With MACE-MPA-0 (machine-learned potential), we obtain for Zn₈PtV₃ (P4/mmm) (remark: not the ground state) a compression modulus of 130 GPa.